Relaxed structures from a DFT study of these cases:
- HfCl4 adsorbed on a full inhibitor layer of butanethiol (bound by BuSH → C4H9S* + H*; 3.6 per nm²) on bare CoSi2(111), ending in a Si-Co-Si trilayer
- the reaction HfCl4 → HfCl3* + Cl* at a full inhibitor layer of butanethiol (bound by BuSH → C4H9S* + H*; 3.6 per nm²) on bare CoSi2(111), ending in a Si-Co-Si trilayer
- the reaction [C4H9S]* + HfCl4 → Cl* + [C4H9S]HfCl3 at a full inhibitor layer of butanethiol (bound by BuSH → C4H9S* + H*; 3.6 per nm²) on bare CoSi2(111), ending in a Si-Co-Si trilayer
- HfCl4 adsorbed on a full inhibitor layer of butanethiol (bound by BuSH → C4H9S* + H*; 3.6 per nm²), less one molecule per cell, on bare CoSi2(111), ending in a Si-Co-Si trilayer
- the reaction HfCl4 → HfCl3* + Cl* at a full inhibitor layer of butanethiol (bound by BuSH → C4H9S* + H*; 3.6 per nm²), less one molecule per cell, on bare CoSi2(111), ending in a Si-Co-Si trilayer
- the reaction [C4H9S]* + HfCl4 → Cl* + [C4H9S]HfCl3 at a full inhibitor layer of butanethiol (bound by BuSH → C4H9S* + H*; 3.6 per nm²), less one molecule per cell, on bare CoSi2(111), ending in a Si-Co-Si trilayer

They can include metastable forms and reference structures, such as a clean host or a free molecule. Learned potentials proposed many of the starting structures, and made any amorphous part.

A slab (C16Cl4Co27H40HfS4Si54), relaxed in r2SCAN+rVV10 with the first 27 atoms held:
146
Lattice="11.2586 0 0 -5.6293 9.7502 0 0 0 30" pbc="T T F"
Si 0 0 6
Si 3.753 0 6
Si 7.506 0 6
Si -1.876 3.25 6
Si 1.876 3.25 6
Si 5.629 3.25 6
Si -3.753 6.5 6
Si 0 6.5 6
Si 3.753 6.5 6
Co 0 2.167 6.766
Co 3.753 2.167 6.766
Co 7.506 2.167 6.766
Co -1.876 5.417 6.766
Co 1.876 5.417 6.766
Co 5.629 5.417 6.766
Co -3.753 8.667 6.766
Co 0 8.667 6.766
Co 3.753 8.667 6.766
Si 1.876 1.083 7.532
Si 5.629 1.083 7.532
Si 9.382 1.083 7.532
Si 0 4.333 7.532
Si 3.753 4.333 7.532
Si 7.506 4.333 7.532
Si -1.876 7.583 7.532
Si 1.876 7.583 7.532
Si 5.629 7.583 7.532
Si 0.002 2.155 9.021
Si 3.764 2.163 9.025
Si 7.494 2.172 9.027
Si -1.877 5.432 9.032
Si 1.883 5.429 9.023
Si 5.626 5.423 9.026
Si -3.759 8.664 9.024
Si -0.003 8.666 9.036
Si 3.754 8.668 9.02
Co 9.365 1.079 9.845
Co 0.007 4.333 9.816
Co 1.894 1.072 9.853
Co 5.635 1.075 9.889
Co 3.753 4.336 9.858
Co 7.506 4.348 9.86
Co -1.893 7.592 9.885
Co 1.893 7.592 9.87
Co 5.626 7.581 9.877
Si -0.003 0.01 10.607
Si 1.875 3.242 10.595
Si -1.872 3.253 10.59
Si 5.633 3.252 10.619
Si -0.001 6.506 10.604
Si 3.752 6.496 10.643
Si 3.762 -0.001 10.669
Si -3.757 6.51 10.662
Si 1.877 9.744 10.664
Si 0.024 4.337 12.042
Si 1.883 1.062 12.092
Si 5.646 1.072 12.15
Si 9.348 1.114 12.079
Si 3.715 4.337 12.105
Si 7.558 4.365 12.111
Si 1.907 7.592 12.135
Si 5.605 7.605 12.127
Si -1.905 7.587 12.158
Co 0.002 6.487 12.921
Co -0.017 0.047 12.962
Co 1.871 3.229 13.001
Co -1.852 3.265 12.955
Co 5.654 3.263 13.001
Co 3.783 0.044 13.112
Co 3.755 6.449 13.078
Co 7.46 6.524 13.08
Co 1.901 9.736 13.098
Si -0.021 2.184 13.433
Si 5.63 5.385 13.388
Si 3.769 2.225 13.455
Si 7.524 2.237 13.522
Si 1.824 5.399 13.486
Si 0.019 8.593 13.47
Si -3.826 8.698 13.546
Si 3.79 8.678 13.51
Si -1.814 5.394 13.558
H -0.085 0.745 14.389
H -1.26 2.956 14.381
H 1.169 2.974 14.383
H 5.006 2.982 14.418
S 7.75 0.85 15.232
S -3.051 6.134 15.223
S 4.093 7.32 15.207
S -2.55 9.287 15.245
H 1.707 1.503 15.504
H 5.4 1.188 15.58
H 1.726 7.482 15.602
H 7.719 3.813 15.738
H 6.342 4.882 16.071
C 6.182 0.717 16.176
C 2.233 0.852 16.195
C 7.426 4.769 16.175
H 2.271 5.15 16.197
C 2.591 7.274 16.237
H 0.323 9.399 16.234
H 3.03 1.442 16.663
H 0.424 2.965 16.747
H -0.278 5.492 16.671
H -5.133 9.461 16.719
H -0.957 1.874 16.863
C 2.476 5.933 16.94
H -0.075 7.203 16.977
H 2.706 8.088 16.959
C 1.298 0.254 17.234
C -0.161 2.354 17.44
H 3.44 5.681 17.394
C -0.008 6.217 17.443
H 6.543 2.391 17.465
C 6.287 1.331 17.559
C 7.841 4.881 17.634
H -2.347 4.684 17.73
H -3.184 7.013 17.799
H -3.788 9.268 17.835
H 8.27 0.632 18.025
H 5.287 1.297 18.012
C 1.38 5.933 18.001
H 6.441 6.452 18.068
C 0.702 1.32 18.156
H -0.629 3.033 18.157
H 7.329 4.085 18.187
H -0.761 6.177 18.231
C 7.493 6.219 18.277
C 7.275 0.633 18.485
H 1.378 4.962 18.507
H 1.352 9.331 18.587
H 1.514 1.826 18.693
H 1.62 6.685 18.764
H 0.101 0.815 18.918
Cl 4.296 7.921 19.634
Cl 4.426 4.119 19.691
H 7.696 2.316 19.784
C -3.511 6.22 19.777
C 7.345 1.284 19.859
H -2.458 6.031 20
H -3.778 7.176 20.234
H 6.361 1.303 20.334
H 7.176 5.431 20.276
H 8.026 0.747 20.521
Hf 3.981 6.027 20.914
Cl 1.824 5.962 21.71
Cl 5.36 6.108 22.752

A slab (C16Cl4Co27H40HfS4Si54), relaxed in r2SCAN+rVV10 with the first 27 atoms held:
146
Lattice="11.2586 0 0 -5.6293 9.7502 0 0 0 30" pbc="T T F"
Si 0 0 6
Si 3.753 0 6
Si 7.506 0 6
Si -1.876 3.25 6
Si 1.876 3.25 6
Si 5.629 3.25 6
Si -3.753 6.5 6
Si 0 6.5 6
Si 3.753 6.5 6
Co 0 2.167 6.766
Co 3.753 2.167 6.766
Co 7.506 2.167 6.766
Co -1.876 5.417 6.766
Co 1.876 5.417 6.766
Co 5.629 5.417 6.766
Co -3.753 8.667 6.766
Co 0 8.667 6.766
Co 3.753 8.667 6.766
Si 1.876 1.083 7.532
Si 5.629 1.083 7.532
Si 9.382 1.083 7.532
Si 0 4.333 7.532
Si 3.753 4.333 7.532
Si 7.506 4.333 7.532
Si -1.876 7.583 7.532
Si 1.876 7.583 7.532
Si 5.629 7.583 7.532
Si 0.003 2.156 9.019
Si 3.766 2.165 9.024
Si 7.496 2.173 9.025
Si -1.875 5.43 9.027
Si 1.883 5.43 9.02
Si 5.627 5.422 9.023
Si -3.758 8.664 9.022
Si -0.001 8.665 9.033
Si 3.756 8.668 9.018
Co 9.368 1.079 9.846
Co 0.009 4.334 9.815
Co 1.895 1.072 9.85
Co 5.638 1.076 9.888
Co 3.754 4.338 9.857
Co 7.508 4.347 9.861
Co -1.891 7.589 9.883
Co 1.895 7.592 9.871
Co 5.628 7.58 9.878
Si 0 0.01 10.609
Si 1.875 3.242 10.596
Si -1.869 3.254 10.595
Si 5.635 3.252 10.621
Si 0.001 6.505 10.608
Si 3.753 6.497 10.646
Si -3.755 6.508 10.663
Si -1.866 9.747 10.664
Si 1.88 9.745 10.664
Si 0.026 4.337 12.043
Si 1.883 1.059 12.09
Si 5.65 1.07 12.149
Si 9.351 1.114 12.081
Si 3.714 4.338 12.105
Si 7.56 4.364 12.113
Si 1.911 7.592 12.138
Si 5.606 7.604 12.13
Si -1.903 7.584 12.155
Co 0.004 6.487 12.923
Co -0.015 0.046 12.968
Co 1.871 3.225 12.999
Co -1.849 3.265 12.959
Co 5.655 3.262 13.001
Co 3.783 0.042 13.101
Co 3.755 6.447 13.084
Co 7.462 6.523 13.084
Co 1.905 9.738 13.105
Si -0.019 2.183 13.437
Si 3.771 2.224 13.445
Si 5.631 5.384 13.391
Si 7.525 2.238 13.523
Si 1.824 5.396 13.497
Si 0.022 8.594 13.468
Si -3.822 8.697 13.549
Si 3.792 8.676 13.518
Si -1.813 5.395 13.562
H -0.089 0.738 14.395
H -1.263 2.95 14.386
H 1.182 2.965 14.387
H 4.999 2.982 14.415
S 7.743 0.863 15.243
S -3.055 6.131 15.225
S 4.091 7.314 15.211
S -2.527 9.287 15.237
H 5.385 1.159 15.519
H 1.608 1.399 15.515
H 1.722 7.475 15.585
H 7.768 3.801 15.74
H 6.36 4.833 16.057
C 6.156 0.721 16.152
C 2.291 0.877 16.177
C 7.444 4.75 16.171
C 2.582 7.291 16.233
H 0.321 9.4 16.228
H 2.261 5.165 16.262
H 3.08 1.581 16.465
H 0.283 2.831 16.726
H -0.28 5.484 16.737
H -0.092 7.213 16.941
H 2.688 8.127 16.93
C 2.468 5.972 16.977
H -0.889 1.574 17.115
H -4.84 9.377 17.058
C 1.573 0.318 17.394
H 6.421 2.433 17.418
H 3.432 5.735 17.44
C 6.197 1.367 17.523
C -0.124 2.23 17.543
C -0.018 6.257 17.465
C 7.846 4.881 17.632
H -2.332 4.745 17.73
H -3.336 7.027 17.762
H 5.184 1.307 17.945
C 1.372 6.015 18.038
H -3.354 9.48 17.995
H 8.188 0.767 18.077
H 6.349 6.345 18.096
H -0.619 2.917 18.234
H 7.381 4.057 18.185
C 0.958 1.423 18.255
C 7.422 6.198 18.271
H -0.771 6.259 18.254
C 7.175 0.713 18.492
H 1.753 2.096 18.599
H 1.378 5.073 18.598
H 1.302 9.396 18.57
H 1.606 6.81 18.76
H 0.536 0.963 19.154
Cl 4.336 8.146 19.47
H 7.434 2.402 19.829
C -3.532 6.248 19.761
C 7.151 1.347 19.876
Cl 4.343 4.354 19.885
H -2.46 6.142 19.948
H -3.848 7.194 20.207
H 6.152 1.294 20.315
H 7.229 5.434 20.297
H 7.844 0.848 20.556
Hf 3.977 6.386 20.921
Cl 1.833 6.487 21.75
Cl 5.392 6.589 22.721

A slab (C16Co27H40S4Si54), relaxed in r2SCAN+rVV10 with the first 27 atoms held:
141
Lattice="11.2586 0 0 -5.6293 9.7502 0 0 0 27.5" pbc="T T F"
Si 0 0 6
Si 3.753 0 6
Si 7.506 0 6
Si -1.876 3.25 6
Si 1.876 3.25 6
Si 5.629 3.25 6
Si -3.753 6.5 6
Si 0 6.5 6
Si 3.753 6.5 6
Co 0 2.167 6.766
Co 3.753 2.167 6.766
Co 7.506 2.167 6.766
Co -1.876 5.417 6.766
Co 1.876 5.417 6.766
Co 5.629 5.417 6.766
Co -3.753 8.667 6.766
Co 0 8.667 6.766
Co 3.753 8.667 6.766
Si 1.876 1.083 7.532
Si 5.629 1.083 7.532
Si 9.382 1.083 7.532
Si 0 4.333 7.532
Si 3.753 4.333 7.532
Si 7.506 4.333 7.532
Si -1.876 7.583 7.532
Si 1.876 7.583 7.532
Si 5.629 7.583 7.532
Si 0.002 2.153 9.021
Si 3.763 2.164 9.026
Si 7.494 2.172 9.027
Si -1.878 5.43 9.032
Si 1.886 5.429 9.023
Si 5.625 5.421 9.025
Si -3.761 8.663 9.024
Si -0.003 8.667 9.037
Si 3.758 8.668 9.02
Co 9.366 1.079 9.845
Co 0.009 4.332 9.812
Co 1.892 1.07 9.853
Co 5.634 1.078 9.889
Co 3.754 4.335 9.862
Co 7.504 4.346 9.862
Co -1.897 7.591 9.885
Co 1.898 7.595 9.865
Co 5.626 7.579 9.883
Si -0.004 0.008 10.611
Si 1.876 3.239 10.595
Si -1.871 3.254 10.589
Si 5.634 3.252 10.627
Si 0.002 6.507 10.591
Si 3.752 6.495 10.647
Si 3.762 0 10.666
Si 7.5 6.507 10.664
Si 1.877 9.746 10.662
Si 0.031 4.337 12.036
Si 1.881 1.057 12.093
Si 9.351 1.116 12.078
Si 3.717 4.337 12.111
Si 7.552 4.363 12.114
Si 1.914 7.599 12.128
Si 5.601 7.595 12.138
Si 5.646 1.077 12.151
Si -1.908 7.585 12.156
Co -1.844 3.269 12.946
Co 0.015 6.496 12.895
Co -0.019 0.04 12.968
Co 1.871 3.224 13.003
Co 5.653 3.264 13.019
Co 3.781 0.044 13.103
Co 3.747 6.447 13.086
Co 7.458 6.508 13.087
Co 1.9 9.746 13.092
Si -0.019 2.18 13.432
Si 5.624 5.385 13.422
Si 3.767 2.222 13.457
Si 7.531 2.245 13.526
Si -1.797 5.411 13.53
Si 1.819 5.396 13.485
Si 0.022 8.599 13.455
Si -3.824 8.683 13.546
Si 3.782 8.68 13.515
H -0.086 0.744 14.391
H -1.256 2.96 14.375
H 1.175 2.968 14.388
H 4.993 2.978 14.429
S 7.75 0.855 15.231
S -2.992 6.086 15.238
S 4.027 7.32 15.214
S -2.536 9.263 15.232
H 1.712 1.471 15.532
H 5.4 1.198 15.569
H 1.652 7.481 15.602
H 7.004 4.051 15.707
H 8.714 3.911 16.14
C 6.181 0.74 16.176
C 2.203 0.779 16.209
C 7.842 4.565 16.186
H 2.225 5.157 16.244
C 2.516 7.286 16.242
H 0.324 9.423 16.257
H -5.18 9.356 16.567
H -0.321 5.374 16.681
H 2.977 1.334 16.751
H -1.005 1.75 16.763
H 0.374 2.849 16.816
H -0.224 7.106 16.922
H 2.632 8.115 16.946
C 2.4 5.959 16.975
H 6.107 6.506 17.055
C 1.22 0.113 17.16
C -0.253 2.191 17.425
H 6.538 2.442 17.435
H 5.386 4.947 17.375
C -0.106 6.144 17.427
C 6.285 1.384 17.546
H 3.353 5.734 17.462
C 7.511 4.984 17.612
C 6.15 5.648 17.733
H -3.891 9.085 17.732
H 8.274 0.726 18.036
H 5.284 1.353 17.999
H -2.971 5.66 17.982
C 1.284 5.957 18.017
C 0.566 1.109 18.12
H -0.773 2.822 18.151
H -0.868 6.087 18.205
H 7.551 4.095 18.253
C 7.275 0.702 18.484
H 1.323 5.007 18.56
H 1.371 9.395 18.576
H 1.34 1.573 18.743
H -0.08 0.548 18.804
H 1.485 6.74 18.759
C 5.832 6.095 19.152
H 4.852 6.574 19.213
H 6.574 6.815 19.507
H 7.627 2.39 19.801
H 5.834 5.25 19.846
C 7.315 1.345 19.863
H 6.329 1.323 20.336
H 8.013 0.83 20.525

A slab (C16Co27H40S4Si54), relaxed in r2SCAN+rVV10 with the first 27 atoms held:
141
Lattice="11.2586 0 0 -5.6293 9.7502 0 0 0 27.5" pbc="T T F"
Si 0 0 6
Si 3.753 0 6
Si 7.506 0 6
Si -1.876 3.25 6
Si 1.876 3.25 6
Si 5.629 3.25 6
Si -3.753 6.5 6
Si 0 6.5 6
Si 3.753 6.5 6
Co 0 2.167 6.766
Co 3.753 2.167 6.766
Co 7.506 2.167 6.766
Co -1.876 5.417 6.766
Co 1.876 5.417 6.766
Co 5.629 5.417 6.766
Co -3.753 8.667 6.766
Co 0 8.667 6.766
Co 3.753 8.667 6.766
Si 1.876 1.083 7.532
Si 5.629 1.083 7.532
Si 9.382 1.083 7.532
Si 0 4.333 7.532
Si 3.753 4.333 7.532
Si 7.506 4.333 7.532
Si -1.876 7.583 7.532
Si 1.876 7.583 7.532
Si 5.629 7.583 7.532
Si -0.021 2.159 9.02
Si 3.768 2.175 9.032
Si 7.514 2.195 9.022
Si -1.872 5.407 9.027
Si 1.89 5.429 9.034
Si 5.628 5.42 9.032
Si -3.77 8.651 9.04
Si 0.016 8.659 9.043
Si 3.764 8.668 9.028
Co 1.868 1.079 9.822
Co 0.007 4.325 9.817
Co 5.666 1.091 9.855
Co 9.358 1.081 9.857
Co 3.757 4.334 9.863
Co 7.513 4.36 9.88
Co -1.892 7.562 9.853
Co 1.904 7.593 9.875
Co 5.628 7.574 9.89
Si -1.87 9.748 10.494
Si 11.25 0.002 10.614
Si 1.877 3.242 10.603
Si -1.871 3.254 10.615
Si 5.644 3.259 10.631
Si 0.006 6.495 10.586
Si -3.759 6.518 10.691
Si 3.761 6.493 10.673
Si 1.885 9.739 10.677
Si 1.862 1.047 12.076
Si 5.7 1.096 12.115
Si 9.34 1.117 12.103
Si 0.032 4.318 12.051
Si 3.732 4.315 12.117
Si 7.563 4.381 12.144
Si -1.905 7.568 12.143
Si 1.908 7.604 12.151
Si 5.644 7.625 12.169
Co 3.806 0.033 12.746
Co 0.021 6.48 12.881
Co 11.218 0.042 12.955
Co 1.875 3.211 12.995
Co -1.84 3.272 12.98
Co 5.66 3.265 13.011
Co 3.765 6.44 13.071
Co -3.784 6.56 13.135
Co 1.888 9.734 13.122
Si 3.76 2.139 13.432
Si 5.645 5.388 13.436
Si -0.051 8.62 13.446
Si -0.006 2.172 13.48
Si 7.533 2.235 13.546
Si 1.833 5.381 13.453
Si 3.772 8.666 13.543
Si -1.79 5.415 13.571
Si -3.705 8.817 13.657
H -0.106 0.73 14.389
H 1.255 2.843 14.412
H 4.982 2.927 14.395
H -1.247 2.962 14.409
S -2.971 6.198 15.248
S 4.04 7.26 15.22
S 7.657 0.877 15.274
H 5.245 0.928 15.444
H 7.507 3.917 15.478
H 1.657 7.196 15.594
S -3.185 9.49 15.67
H 2.881 4.876 15.951
C 6.053 1.022 16.17
C 7.58 4.769 16.154
C 2.53 6.985 16.218
H 0.46 5.157 16.311
H 6.564 5.07 16.436
H 5.784 9.479 16.428
H 6.034 2.034 16.585
H 6.538 7.892 16.606
C 2.521 5.55 16.74
C -4.563 8.965 16.749
H 0.318 8.725 16.811
H 1.588 2.971 16.898
H -1.826 4.162 17.044
H 2.569 7.715 17.029
C 1.137 5.073 17.171
C 0.282 9.725 17.259
C 8.427 4.446 17.372
H 3.233 5.456 17.567
H 4.897 0.076 17.664
C 1.178 3.633 17.666
H 7.995 3.556 17.85
H 0.184 3.264 17.924
H 0.732 5.734 17.945
H -2.252 6.441 17.93
H 7.943 0.009 17.982
C -4.255 9.266 18.204
H 1.61 0.579 18.324
C 6.928 0.094 18.387
C -2.751 5.581 18.389
H -3.361 8.71 18.51
H 1.808 3.54 18.554
H 7.49 5.913 18.634
H 6.862 1.098 18.822
H 4.957 9.486 18.825
H 5.565 7.846 18.94
H 1.169 7.787 19.062
C 5.834 8.895 19.113
H -0.998 4.858 19.441
C 1.082 8.797 19.471
C -2.02 5.176 19.661
H 0.083 8.886 19.905
H 8.734 4.343 20.157
H 1.809 8.894 20.279
H -1.965 6.003 20.371
C -5.11 9.113 20.586
H 0.778 0.407 20.779
H -4.26 8.501 20.896
H 5.302 8.855 21.224

A slab (C16Cl4Co27H40HfS4Si54), relaxed in r2SCAN+rVV10 with the first 27 atoms held:
146
Lattice="11.2586 0 0 -5.6293 9.7502 0 0 0 30" pbc="T T F"
Si 0 0 6
Si 3.753 0 6
Si 7.506 0 6
Si -1.876 3.25 6
Si 1.876 3.25 6
Si 5.629 3.25 6
Si -3.753 6.5 6
Si 0 6.5 6
Si 3.753 6.5 6
Co 0 2.167 6.766
Co 3.753 2.167 6.766
Co 7.506 2.167 6.766
Co -1.876 5.417 6.766
Co 1.876 5.417 6.766
Co 5.629 5.417 6.766
Co -3.753 8.667 6.766
Co 0 8.667 6.766
Co 3.753 8.667 6.766
Si 1.876 1.083 7.532
Si 5.629 1.083 7.532
Si 9.382 1.083 7.532
Si 0 4.333 7.532
Si 3.753 4.333 7.532
Si 7.506 4.333 7.532
Si -1.876 7.583 7.532
Si 1.876 7.583 7.532
Si 5.629 7.583 7.532
Si -0.01 2.163 9.019
Si 3.758 2.183 9.028
Si 7.508 2.204 9.03
Si -1.86 5.409 9.031
Si 1.896 5.435 9.04
Si 5.614 5.426 9.043
Si 0.002 8.646 9.042
Si -3.774 8.66 9.04
Si 3.771 8.668 9.032
Co 1.877 1.092 9.826
Co 5.646 1.079 9.822
Co 9.361 1.088 9.824
Co 0.022 4.328 9.822
Co 3.744 4.344 9.888
Co 7.513 4.386 9.867
Co -1.912 7.551 9.865
Co 1.91 7.59 9.87
Co 5.628 7.567 9.895
Si 0.009 6.498 10.544
Si -1.876 9.744 10.501
Si 0.001 0.005 10.585
Si -1.878 3.269 10.581
Si 1.889 3.25 10.632
Si 5.639 3.259 10.554
Si 1.882 9.746 10.643
Si 3.765 6.488 10.711
Si 7.479 6.516 10.734
Si 1.901 1.095 12.083
Si 5.668 1.064 12.074
Si 9.327 1.133 12.051
Si 0.059 4.343 12.065
Si 1.921 7.621 12.148
Si 3.739 4.329 12.192
Si 7.504 4.413 12.166
Si -1.927 7.562 12.156
Si 5.636 7.604 12.184
Co 3.793 0.003 12.748
Co 5.658 3.212 12.838
Co 0.038 6.503 12.818
Co -0.019 0.069 12.877
Co -1.853 3.299 12.914
Co 7.513 0.021 13.06
Co 1.852 3.24 13.051
Co 3.753 6.492 13.099
Co 7.434 6.553 13.227
Si -0.067 2.169 13.391
Si -0.022 8.632 13.396
Si 7.52 2.263 13.47
Si -1.779 5.431 13.498
Si 3.773 8.744 13.469
Si 3.761 2.108 13.589
Si 1.842 5.424 13.57
Si -3.743 8.819 13.619
Si 5.578 5.289 13.71
H 5.246 2.701 14.229
H -0.128 0.735 14.318
H -1.294 2.965 14.345
H 1.051 2.987 14.382
S 7.689 0.942 15.201
S 4.217 7.558 15.182
S -2.723 6.251 15.256
H 5.372 0.399 15.625
H 7.799 3.995 15.663
S -3.131 9.585 15.685
Cl 5.088 4.691 15.774
Hf 2.356 2.543 15.969
Cl 1.625 4.913 16.13
C 6.113 0.996 16.156
H 5.791 2.039 16.15
C 8.127 4.809 16.309
H 2.078 7.451 16.357
H -1.065 4.262 16.561
H -4.284 7.714 16.601
C 3.084 7.787 16.606
H 3.073 8.868 16.754
Cl 0.263 1.946 16.916
H 7.28 5.12 16.92
C -4.151 8.738 16.955
H -5.128 9.219 16.988
C -1.959 4.399 17.173
C 6.29 0.52 17.586
H 9.053 3.409 17.571
H 1.044 9.248 17.612
H 3.601 6.019 17.736
C 3.704 7.103 17.819
H 4.775 7.316 17.813
H 5.283 0.476 18.014
Cl 3.62 2.616 17.952
H -1.187 6.25 17.968
H 8.207 1.326 18.16
H 6.887 2.481 18.207
H -2.46 8.306 18.2
C -1.661 5.334 18.337
C -3.445 8.778 18.298
C 7.153 1.443 18.439
H 2.362 0.067 18.594
H 1.014 7.248 18.611
H -2.605 5.638 18.805
H 0.169 4.336 18.928
H 6.768 7.056 19.062
C 3.105 7.586 19.138
H 3.085 8.682 19.146
C -0.774 4.658 19.374
C 1.722 7.015 19.41
C -4.244 8.073 19.389
H 1.776 5.928 19.484
H 6.059 8.591 19.528
H -1.266 3.767 19.772
C 6.969 1.197 19.93
H 3.777 7.289 19.949
H 7.179 0.158 20.191
H 5.939 1.409 20.226
H -0.548 5.322 20.209
H 1.302 7.395 20.344
H 7.627 1.831 20.525
H -2.543 7.476 20.59
C -3.484 8.019 20.708
H -3.243 9.024 21.061
H -4.065 7.52 21.485

A slab (C16Cl4Co27H40HfS4Si54), relaxed in r2SCAN+rVV10 with the first 27 atoms held:
146
Lattice="11.2586 0 0 -5.6293 9.7502 0 0 0 30" pbc="T T F"
Si 0 0 6
Si 3.753 0 6
Si 7.506 0 6
Si -1.876 3.25 6
Si 1.876 3.25 6
Si 5.629 3.25 6
Si -3.753 6.5 6
Si 0 6.5 6
Si 3.753 6.5 6
Co 0 2.167 6.766
Co 3.753 2.167 6.766
Co 7.506 2.167 6.766
Co -1.876 5.417 6.766
Co 1.876 5.417 6.766
Co 5.629 5.417 6.766
Co -3.753 8.667 6.766
Co 0 8.667 6.766
Co 3.753 8.667 6.766
Si 1.876 1.083 7.532
Si 5.629 1.083 7.532
Si 9.382 1.083 7.532
Si 0 4.333 7.532
Si 3.753 4.333 7.532
Si 7.506 4.333 7.532
Si -1.876 7.583 7.532
Si 1.876 7.583 7.532
Si 5.629 7.583 7.532
Si -0.009 2.161 9.019
Si 3.758 2.183 9.028
Si 7.507 2.204 9.031
Si -1.862 5.408 9.03
Si 1.897 5.433 9.041
Si 5.615 5.427 9.043
Si 0.005 8.648 9.042
Si -3.773 8.658 9.039
Si 3.771 8.668 9.033
Co 1.878 1.088 9.821
Co 5.644 1.081 9.826
Co 9.361 1.089 9.824
Co 0.021 4.326 9.82
Co 3.745 4.345 9.888
Co 7.512 4.386 9.87
Co -1.91 7.551 9.859
Co 1.912 7.589 9.872
Co 5.628 7.568 9.896
Si 0.007 6.496 10.532
Si -1.876 9.742 10.504
Si 0 0.007 10.584
Si 1.891 3.248 10.627
Si -1.88 3.269 10.585
Si 5.64 3.26 10.559
Si 1.882 9.747 10.642
Si 3.768 6.487 10.717
Si 7.482 6.519 10.728
Si 1.905 1.09 12.076
Si 5.673 1.065 12.079
Si 9.325 1.136 12.05
Si 0.059 4.342 12.06
Si -1.914 7.564 12.143
Si 3.74 4.331 12.196
Si 7.503 4.417 12.169
Si 1.935 7.622 12.152
Si 5.641 7.603 12.186
Co 3.798 0 12.752
Co 5.652 3.214 12.845
Co 0.051 6.502 12.801
Co -0.017 0.069 12.877
Co -1.856 3.303 12.923
Co 1.85 3.231 13.03
Co 7.521 0.023 13.054
Co 3.765 6.487 13.106
Co 7.452 6.567 13.217
Si -0.07 2.167 13.38
Si -0.016 8.631 13.392
Si 7.514 2.269 13.485
Si -1.768 5.437 13.492
Si 3.782 8.741 13.473
Si 3.76 2.104 13.59
Si 1.85 5.415 13.58
Si -3.741 8.827 13.615
Si 5.606 5.296 13.715
H 5.222 2.731 14.244
H -0.132 0.736 14.315
H -1.292 2.972 14.35
H 1.04 3.004 14.357
S 7.711 0.912 15.187
S -2.671 6.326 15.237
S 4.202 7.545 15.188
S -3.169 9.6 15.712
Cl 5.276 4.738 15.796
Hf 2.316 2.504 15.923
H 8.067 4.055 15.906
H -0.019 9.706 15.883
H 5.585 1.723 15.959
Cl 1.69 4.965 15.985
C 6.173 0.836 16.201
H 2.023 7.577 16.309
C 8.309 4.971 16.446
C 3.051 7.812 16.591
H -0.86 4.555 16.718
H -4.273 7.742 16.704
H 3.128 8.886 16.774
Cl 0.191 2.033 16.882
H -5.253 9.207 16.863
H 7.435 5.266 17.028
C -4.246 8.803 16.967
C -1.729 4.806 17.328
H -1.06 6.837 17.624
C 6.493 0.794 17.684
H 8.204 2.085 17.702
H 3.37 5.97 17.674
C 3.537 7.04 17.807
Cl 3.61 2.67 17.876
H 6.669 2.922 17.879
H 4.62 7.17 17.906
H 1.436 9.645 17.926
H -1.919 3.93 17.958
H 5.533 0.695 18.204
C 7.224 2.029 18.19
C -1.409 5.992 18.228
H -2.65 8.661 18.396
C -3.685 9.017 18.362
H 1.972 0.336 18.591
H -2.329 6.326 18.726
H 0.563 5.295 18.801
H 1.767 7.502 18.942
C 2.853 7.518 19.083
H 6.666 7.234 19.162
C -0.365 5.625 19.275
H 3.124 8.563 19.273
C -4.513 8.297 19.421
H 5.724 8.693 19.41
C 7.4 2.023 19.701
H -0.72 4.804 19.903
H -0.132 6.468 19.927
H 7.951 1.137 20.03
H 7.951 2.902 20.042
H 2.922 5.62 20.121
H 6.432 2.019 20.206
C 3.225 6.657 20.282
H 4.306 6.663 20.446
C -3.915 8.443 20.814
H -2.908 8.022 20.85
H -3.844 9.495 21.098
H 2.744 7.011 21.196
H -4.519 7.932 21.565
